Computed values

Within DFT-r2SCAN, interstitial C at the asymmetric 35.4° grain boundary (1 -4 1)/(-11 -4 5) (Σ27) in fcc Rh (site ranked 117 of 129 from the most stable by a learned potential, 1.09 solute atoms per nm²) is found to have a shortest C–Rh interatomic distance of 1.85 Å, a Bader charge on the carbon solute of -0.41 e and a volume of the C solute's Voronoi cell of 9.6 Å3.